Simulation summary

Within HISS, rhombohedral NiAgCu2 (11-20) (#160) (6.6 Å film) is found to have a density of states within about 0.2 eV of the Fermi level of 0.206 states/eV per atom, a spin polarisation near the Fermi level of -3.42 % and a largest spin moment on one atom of 1.004 μB.
monoclinic Ba2SrTaO6 (#12) was studied in DFT-LDA, where its density of states within about 0.2 eV of the Fermi level equals 1.039 states/eV per atom.
Within r²SCAN+D3(BJ), tetragonal Sc5Ag4Zn (110) (#123) (9.5 Å film) is found to have a density of states within about 0.2 eV of the Fermi level of 0.968 states/eV per atom.
tetragonal Ti3RuZn2 (101) (#123) (8.8 Å film) was studied in DFT-LDA, where its density of states within about 0.2 eV of the Fermi level equals 0.914 states/eV per atom.